Calculated properties

Within PBEsol, In$_3$BN$_2$As$_2$ (Pmm2, orthorhombic) is found to have a V/N of 17.6 Å³ per atom.